{"compound": "aqueous [Pt(C3H4N2)(OH)4(H2O)]", "system": "octahedral, singlet, ligand bound by 1 ring N, protonated at ring N; ligand, in any protonation state: imidazole", "method": "B3LYP-D4/C-PCM with 12 explicit outer waters", "average Pt–N(ring) bond length [Å]": 2.025, "mean bond length ⟨Pt–OH⟩ [Å]": 2.014, "Pt–water bond distance (avg.) [Å]": 2.077, "number of solute–outer water hydrogen bonds with the solute as donor": 6, "nHB accepted from outer-shell waters": 7}